Al3Ru2 (I4/mmm, #139), vacancy-assisted Hf migration, starting from Hf on Ru's site and a vacancy of Ru, whose lowest pair has Hf moved to Al's site
functional: r²SCAN
remark: not checked against measurements; an upper bound; activation energies built on it missed their lab check
migration barrier (within the (001) plane): 3.16 eV
upper bound on the migration barrier (in all three dimensions): 6.93 eV
top of the highest hop in which the guest moves (above the lowest guest-vacancy pair): 1.79 eV

GeH(OH)2-SiH3 + NH4⁺/F⁻ (aqueous Ge–Si cleavage, SiGe cluster model), 3 further explicit waters, etchant at 1 mol/L, its parts already together, associative path
functional: PBE0-D3(BJ)/SMD//B3LYP-D4
remark: this method missed its lab check; the change with temperature is unreliable; ωB97M-V's barriers for Ge and SiGe are far above those from measured etch rates
log10 of the Eyring rate per bond in s⁻¹ (80 °C, 1 mol/L of preassociated etchant): -8.7

rutile SnO2 (P42/mnm, #136), F–Al complex (F_{O}–Al_{Sn}), charge +1, spin 1/2, about Cs symmetry, nucleus: Sn with 6 O at 2.02 to 2.24 Å, 2.24 Å from the atom with the most spin
functional: HSE
net spin on the atom (in its Voronoi cell): -0.005 electrons
net s spin on the atom (in its PAW sphere): -0.002 electrons
net p spin on the atom (in its PAW sphere): -0.005 electrons
net d spin on the atom (in its PAW sphere): -0.002 electrons
net f spin on the atom (in its PAW sphere): 0.001 electrons

Si/Ti-terminated Ti5Si3(0001) with H in a subsurface interstitial position, 2.1 H atoms/nm², most stable site up to 2.15 Å deep
functional: rev-vdW-DF2
largest displacement of a host atom: 0.04 Å
strain energy of the host lattice: 0.01 eV

gaseous Mo(NH2)2, name: diamidomolybdenum
functional: binary-encounter-Bethe (BEB) theory on G0W0 levels//ωB97X-D3(BJ)
remark: not checked against measurements
electron-impact ionization rate coefficient (Maxwellian electrons, kT = 2 eV): 1.1e-15 m³/s
electron-impact ionization rate coefficient (Maxwellian electrons, kT = 3 eV): 5.9e-15 m³/s
electron-impact ionization rate coefficient (Maxwellian electrons, kT = 5 eV): 2.7e-14 m³/s
electron-impact ionization rate coefficient (Maxwellian electrons, kT = 10 eV): 1.1e-13 m³/s

a-In–Ga–Zn–O with cation ratio In:Ga:Zn = 1:3:2, O atom (bonded to 2 In, 1 Ga and 1 Zn; to 1 In, 1 Ga and 1 Zn without the defect; 2.66 Å from the defect) at an O vacancy with one H 2.5 Å away (charge -1; as H on metal; the missing O was bonded to 2 In, 1 Ga and 1 Zn; the metals nearest to the vacant site are In at 1.8 Å, In at 1.9 Å, Ga at 2.3 Å, Zn at 2.5 Å and Zn at 3.7 Å)
functional: HSE06 on r2SCAN geometries
remark: such values missed their lab check; a learned potential made the glass; metals trap two of the electrons, and in HSE06 such forms are almost never as stable as charge +1
quadrupole coupling C_Q of ¹⁷O: -2.85 MHz

pristine (10-10) facet of AlN, reaction SiH2Cl2(g) → SiH2Cl* + Cl* (dissociative adsorption; SiH2Cl goes to the N atom and Cl to the Al atom) at two bonded surface atoms (bare Al and bare N), 1.23 nm² cell
functional: r2SCAN+rVV10
remark: the path is probably at a poor site
zero-point correction to the reaction energy (from the separated reactants to the product): 0.05 eV

amorphous Ga-Zn oxide (Ga:Zn = 5:1), O atom (bonded to 3 Ga; 2.65 Å from the defect) at an O vacancy (charge 0; the missing O was bonded to 3 Ga; nearest metals Ga at 1.3 Å, Ga at 1.4 Å, Ga at 3.0 Å, Ga at 3.2 Å and Ga at 3.5 Å)
functional: HSE06 on r2SCAN geometries
remark: such values missed their lab check; a learned potential made the glass; includes a lasting rearrangement of the glass
quadrupole coupling C_Q of ¹⁷O: 5.18 MHz

beta-Si3N4 (P63/m), C on N's site next to interstitial H, on the N site with 3 Si neighbours at a mean 1.73 Å, net spin 0 μB at charge +2 and 1 μB at charge +1, in a metastable form at charge +1
functional: r2SCAN + one-dimensional multiphonon theory with HSE06 coupling
remark: one charge is never the lowest (negative U); the pair isn't bound at some charges; one charge would lose its carrier to a band; other routes probably dominate; such values missed their lab check badly, and real capture can be far faster
direct multiphonon capture cross-section at 300 K (electron capture at charge +2): 1.6e-21 cm²

adsorbate-free cubic-phase TaN(100) with structural distortion, surface Ta atom (bonded to 5 N, and to Cl of the adsorbate; 0.5 Å below the adsorbate-free surface's top heavy atom; one of 3 alike) beside reacted GaCl3 (split into Cl2Ga (on Ta) and Cl (on Ta)), coverage 0.65 per nm²
functional: r2SCAN on r2SCAN+rVV10 geometries
remark: the thin slab distorts; the surface is metastable, as it has a lower form; other products may be lower
Bader charge of Ta (ground state): 2.00 e
Bader charge of Ta (with the core hole, counting its charge): 1.49 e
range of the initial-state Ta 4f7/2 shifts over the like atoms (highest less lowest): 0.11 eV

oxidation of GeH3-H at the Ge-H bond by aqueous H2O2 in the presence of NH3, 3 further explicit waters, etchant at 1 mol/L, its parts already together, one-step oxidation
functional: PBE0-D3(BJ)/SMD//B3LYP-D4
remark: this method missed its lab check; B3LYP-D4 and ωB97M-V disagree, so the saddle may be misplaced; ωB97M-V's barriers for Ge and SiGe are far above those from measured etch rates
Gibbs energy barrier at 25 °C (largest rise from the reactants or any minimum reached first): 134.3 kJ/mol
log10 of the Eyring rate per bond in s⁻¹ (25 °C, 1 mol/L of preassociated etchant): -10.7

aqueous-phase oxidation of In(OH)2(H2O)-PH2 (a model cluster for InP) with H2O2 at the In-P bond, 4 further explicit waters, etchant at 1 mol/L, an alternative to the lowest path found, multistep oxidation
functional: PBE0-D3(BJ)/SMD//B3LYP-D4
remark: this method missed its lab check; the metal has fewer neighbors than in many solids, so may react far more easily than its film; the metal may hold too few waters; ωB97M-V's barriers on metals are below measured ones
Gibbs energy barrier at 25 °C (largest rise from the reactants or any minimum reached first): 101.0 kJ/mol

TiC (Fm-3m, #225), S at a vacancy trap on the Ti sublattice, S next to 5 Ti and 6 C, host C displaced off the lattice sites
functional: r²SCAN
remark: rough, from a coarse k-mesh
relaxation volume: 6.6 Å³

wet-etch intermediate for aqueous cleavage of the Ge-O bond in GeH(SiH3)2-OH, a cluster model of SiGe, by water, 3 further explicit waters, in pure water, associative path; at this point: adduct
functional: ωB97M-V/SMD//B3LYP-D4
Ge-O Wiberg bond order (bond to the leaving group): 0.33
intrinsic atomic orbital charge on the central Ge: 0.43 e
intrinsic atomic orbital charge on the leaving O: -0.72 e

MoSi2 (I4/mmm, #139), interstitial Co diffusion
functional: r²SCAN
Bader charge of Co (in the lowest state): -2.42 e
magnetic moment of Co (in the lowest state): 0 μB
relaxation volume (in the lowest state): 16.4 Å³
shortest Co-Si distance (in the lowest state): 2.03 Å
shortest Co-Mo distance (in the lowest state): 2.60 Å

amorphous GaZnO_x (Ga/Zn = 2/1), O atom (bonded to 2 Ga and 1 Zn; 3.09 Å from the defect) at an O vacancy (charge +2; the missing O was bonded to 2 Ga and 2 Zn; nearest metals Ga at 2.1 Å, Zn at 2.2 Å, Ga at 2.4 Å, Ga at 3.5 Å and Zn at 3.5 Å)
functional: r²SCAN
remark: not checked against measurements; a learned potential made the glass; includes a lasting rearrangement of the glass; without the cell's charged background, about 0.2 eV higher per unit of positive charge; with the core hole its sign may differ
initial-state O 1s binding-energy shift (relative to its element's mean in the defect-free film): 0.48 eV
initial-state O 1s binding-energy shift (relative to the same atom without the defect): 0.06 eV

initially bare 4H-SiC(11-20) after adsorption of 29.8 O per nm², reaction 1/2 O2(g) → O(surface), 1.07 nm² cell
functional: rev-vdW-DF2//r2SCAN+rVV10
remark: r2SCAN+rVV10 missed its lab check on metals; a rebuilt layer, which a real surface needn't reach
mean reaction energy (from zero up to this coverage): -3.38 eV
mean reaction energy (from 22.4 per nm² up to this coverage): -3.01 eV

the reaction SiH3CH3* → CH3* + SiH3* on Si-terminated C54-TiSi2(111) precovered with 4.4 CH3CH(CH3)O per nm², 1.36 nm² cell
functional: harmonic transition-state theory on RPBE//rev-vdW-DF2
remark: the layer has a lower arrangement that the search missed; the surface itself rearranges; counts from the reactant's rearranged layer; the top may be too high, as its layer is in a higher form than the reactant's; the search may have missed a lower arrangement of the layer
log10 of the reaction probability per collision from the gas (300 °C, if the layer doesn't block it): -28.4

gas-phase dissociation BCl2(hmds) → BCl2 + hmds, hmds: bis(trimethylsilyl)amido
functional: r2SCAN-D4//ωB97X-D3(BJ)
remark: not checked against measurements
bond dissociation energy at 0 K: 5.21 eV

am-Ga2O3, Ga atom (bonded to 6 O; 3.95 Å from the defect) at interstitial H (charge -1; as H on metal; nearest metals Ga at 1.5 Å, Ga at 2.4 Å, Ga at 3.1 Å, Ga at 3.2 Å and Ga at 3.3 Å)
functional: LAK on r2SCAN geometries
remark: such values missed their lab check; a learned potential made the glass; usually not the lowest form at this charge
quadrupole coupling C_Q of ⁷¹Ga: 15.6 MHz

the reaction Si2H6* → SiH3SiH2* + H* on Si-terminated NiSi2(111) precovered with 1.7 PF3 per nm², 1.15 nm² cell
functional: RPBE//rev-vdW-DF2
remark: the reactant is unbound in this method, so this means little
activation barrier from the adsorbed reactant: 0.69 eV

grain-boundary diffusion of Sc along the (10-12)[1-210] symmetric tilt boundary of hcp Ru
functional: GGA-PBEsol
remark: the same calculation in r2SCAN missed its lab check
activation energy including any defect formation (along [1-210]): 3.88 eV
activation energy including any defect formation (along [10-1-1]): 4.71 eV
activation energy in the easiest direction minus the bulk's: -1.19 eV
activation energy in the easiest direction minus the bulk's, plus the segregation energy: -2.07 eV

amorphous InGaO_x (In/Ga = 2/1), O atom (bonded to 3 In and 1 Ga; 3.29 Å from the defect) at an O vacancy (charge +2; the missing O was bonded to 3 In and 1 Ga; nearest metals In at 2.4 Å, Ga at 2.5 Å, In at 2.5 Å, In at 2.6 Å and Ga at 3.3 Å)
functional: r²SCAN
remark: such values missed their lab check; a learned potential made the glass; includes a lasting rearrangement of the glass
quadrupole coupling C_Q of ¹⁷O: 3.55 MHz
field-gradient asymmetry η: 0.31

a-InGaZnO4 obtained at a quenching rate of 3 K ps⁻¹, O atom (bonded to 1 In, 1 Ga and 1 Zn; 2.61 Å from the defect) at interstitial H (charge -1; as a hydroxyl; nearest metals Ga at 2.3 Å, Zn at 2.4 Å, Zn at 2.5 Å, Zn at 2.6 Å and In at 2.6 Å)
functional: HSE06 on r2SCAN geometries
remark: such values missed their lab check; a learned potential made the glass; it may ionize in a larger cell; metals trap two of the electrons, and in HSE06 such forms are almost never as stable as charge +1
quadrupole coupling C_Q of ¹⁷O: 4.30 MHz

SiO2(101) (α-cristobalite, 4.9 single silanols/nm²), reaction O-Sn(NMe2)3* + H2 → O-SnH(NMe2)2* + HNMe2 (co-reactant's ligand exchange; following O-H* + Sn(NMe2)4 → O-Sn(NMe2)3* + HNMe2; the grafted Sn is bonded to one O of the surface), 1.63 nm² cell
functional: HSE06-D3(BJ)//r2SCAN+rVV10
remark: r2SCAN+rVV10 missed its lab check on barriers
activation barrier (from the adsorbed state): 0.83 eV
transition-state energy (relative to the separated reactants): 0.71 eV
reverse barrier (from the adsorbed products): 1.31 eV
overall barrier (largest rise from any state to a later one, desorption included): 0.83 eV

a shorted capacitor of polar (Pca21) Hf0.5Zr0.5O2 (001) between Ag(111) electrodes, 8 cation planes thick, ordered alloy, fcc Ag strained to fit the film, abrupt single-domain model, polarization counted from cubic fluorite, polarized from bottom to top, with one O moved from the film's outermost layer into the electrode at the top interface, one per 79 Å², neutral cell
functional: r2SCAN+rVV10
remark: not checked against measurements
distance from the emptied site to the nearest Zr (after relaxation): 1.86 Å
distance from the emptied site to the nearest O (after relaxation): 1.83 Å
distance from the emptied site to the nearest Hf (after relaxation): 2.01 Å
distance from the emptied site to the nearest Ag (after relaxation): 2.32 Å
distance from the moved O to the nearest Ag (after relaxation): 2.22 Å

La-doped orthorhombic Pbcn HfO2 with 6.25% of cation sites doped and charge-compensating O vacancies on 1.56% of O sites, clamped to the polar phase's (001) plane at -1% biaxial strain, in its own lowest orientation, one quasi-random Hf30La2O63 cell
functional: r²SCAN
remark: not checked against measurements
energy relative to the polar Pca21 film: 29.0 meV per formula unit

MoP (P-6m2, #187), vacancy-assisted Zn migration, on Mo's site, paired with a vacancy of Mo, rich limits set by the pure elements or spontaneous vacancies, ignoring other compounds
functional: r²SCAN
remark: this method missed its lab check; a structure wasn't relaxed in its final electronic state; a saddle isn't fully relaxed; diffusion in real samples may be far faster
activation energy of diffusion with equilibrium vacancies (Mo-rich): 5.89 eV
activation energy of diffusion with equilibrium vacancies (P-rich): 4.47 eV

Co(0001) at zero adsorbate coverage, etch step SF6(g) → F (on 3 Co) + SF5 (on 2 Co), where the SF5 is held only through its F, with no bond from its S to the surface (SF6 breaking its S-F bond), 0.84 nm² cell
functional: RPBE//r2SCAN+rVV10
remark: not checked against measurements
adsorption energy before reaction (negative if bound): 0.18 eV
reaction energy (from the separated reactants to the product): -1.62 eV

bare rutile TiO2(110), ordered monolayer of the thiol C11H22S (R-SH → RS* + H*, R = undec-10-enyl, H* on a surface anion), 2.61 molecules per nm², 1 per cell
functional: rev-vdW-DF2
remark: this kind of calculation missed its lab check; sensitive to the slab's thickness; protons moved, so the layer isn't quite the equation's product
monolayer thickness (from the uncoated surface's top atom to the molecules', not counting H): 7.3 Å

0.25 ML O(fcc)/Ir(111)-(2×2), surface Ir atom (bonded to 9 Ir, and to O of the adsorbate; 1.2 Å below the adsorbate-free surface's top heavy atom; one of 3 alike) beside intact adsorbed Ti(OMe)4, coverage 0.98 per nm²
functional: r2SCAN on r2SCAN+rVV10 geometries
remark: a bond of the surface opens
Bader charge of Ir (ground state): 0.20 e
Bader charge of Ir (with the core hole, counting its charge): 0.03 e
range of the initial-state Ir 4f7/2 shifts over the like atoms (highest less lowest): 0.25 eV

diffusion of the pair of substitutional Mg and a vacancy on Al sites along the Σ5 (310)[001] symmetric tilt grain boundary in CsCl-type IrAl
functional: GGA-PBEsol
remark: not checked against measurements
migration barrier (along [001]): 1.67 eV
migration barrier (along [1-30]): 4.83 eV
migration barrier in the easiest direction minus the bulk's: -1.11 eV
migration barrier in the easiest direction minus the bulk's, plus the segregation energy: -1.23 eV